Simulation summary

Crystal	Space group	System	Method	Result
Sc4SbTe4	C2/m	-2% uniaxial strain along [001]	PET-OMAD-S (machine-learned potential)	cell volume per atom 26.5 A^3/atom
AlInSe₂	#123	-	DFT-HSE06	density of states within about 0.2 eV of the Fermi energy 0.387 states/eV per atom; average vF 9.233 10⁵ m/s
HRhS2	Pmn21	-	HSE06+D3(BJ)	calculated bandgap 1.41 eV
Mn₄V₃Ti	#69	-	DFT-PBEsol	enthalpy of formation -0.32 eV per atom
MgCd₄Se₅	#82	-	DFT (LDA)	average electron effective mass 0.08 m_e
AgCoBa₂N	#123	-	DFT (LDA)	density of states within about 0.2 eV of the Fermi energy 0.442 states/eV per atom
Bi₂In	#191	uniaxial strain ε = -0.8% along [1-100]	SCAN	calculated bandgap 0.00 eV
TaCs₃SeTe₃	#160	-	MVS	calculated bandgap 2.33 eV
GeSi7	P-4m2	-	GFN1-xTB (tight binding)	calculated direct band gap 0.503 eV
NbNaS₂	#187	-3% equibiaxial strain in (0001)	B1WC	calculated direct band gap 2.298 eV
Ga₂PdF₈	#12	at 4 GPa	r²SCAN+rVV10	calculated bandgap 0.69 eV
W₂Nb	#227	-	DFT-r2SCAN	density 14.60 g/cm^3; average nearest-neighbour interatomic distance 2.798 Å; cell parameter a 7.484 Å; ⟨dNN⟩ (Nb site, 16-fold coordination) 3.137 Å